DFT results

Compound, Space group, System, Theory, Result
intermetallic Hf4CoGa, I422, -, r2SCAN + SOC, anisotropy constant K -0.35 MJ/m³; MAE -0.24 meV per magnetic atom
strontium calcium iridium oxide SrCa3IrO6, C2, -, r²SCAN, absolute value of eQV_zz/h at the iridium nucleus 588 MHz; frequency of the uppermost Ir NQR line 324 MHz
TlCuHgSe2, P2/c, -, r2SCAN+rVV10, asymmetry parameter η of the Tl EFG tensor 0.15
Cu2Au, I4/mmm, 197Au Mössbauer spectrum, r²SCAN, quadrupole splitting (QS) at the Au site -0.81 mm/s; Vzz(Au) -7.62 ×10²¹ V/m²; asymmetry parameter η of the Au EFG tensor 0.00